First-principles data

Calculations on Ba on Hf's site next to interstitial Cu in monoclinic HfO2 (P21/c) (charge -1, atom: O with 2 Hf at 1.99 to 2.11 Å, 1 Cu at 2.04 Å and 1 Ba at 2.46 Å, 2.0 Å from the defect) with r²SCAN ΔSCF (remark: such values missed their lab check) yield an O 1s core-level shift relative to the same site in the perfect crystal of -0.48 eV, a ΔEB(O 1s) relative to the perfect-crystal O site average of -0.72 eV, an O 1s initial-state CLS vs. the equivalent site in defect-free bulk of -0.33 eV and a final-state contribution to the O 1s core-level shift relative to the same site in the perfect crystal of -0.15 eV. Calculations on the band of the O-H stretch of weakly hydrogen-bonded OH bonded to Si (the lower in wavenumber of 2 such; one mode per cell) at the reacting site before the step O-H* + Ru(EtCp)(dmpd) → O-Ru(EtCp)* + Hdmpd (dmpd = 2,4-dimethylpentadienyl) on α-cristobalite SiO2(101) with 4.9 single silanols per nm² (1.6 nm² cell) with rev-vdW-DF2 (remark: not checked against measurements) yield an out-of-plane IR intensity per cell of 17 km/mol. Calculations on a pair made of Hf incorporated on the Al sublattice and a H interstitial defect (Hf_Al–Hᵢ) in theta-Al₂O₃ (charge 0, Cs symmetry, local vibrational mode: the highest of 3) with RPBE at r²SCAN's lattice yield a harmonic vibrational frequency (100-site supercell, single k-point) of 1703 1/cm.